compound	symmetry	system	method	result
Ag2MnSiO4	P-3m1, trigonal	+4.5% biaxial strain in the (0001) plane	PBE+D3(BJ)	(0001) out-of-plane strain -2.277 %
AlAg3	Pm-3m, cubic	-	DFT-LDA	calculated energy gap 0.0 eV
CsCl-type TiRh	-	-	r2SCAN meta-GGA	electronic DOS in a window of about ±0.2 eV centered on the Fermi energy 1.350 states/eV per atom; ⟨v_F⟩ 3.598 10⁵ m/s
Cd2SiO4	I4/mmm	-	DFT (PBE)	ΔH_f -1.5 eV/atom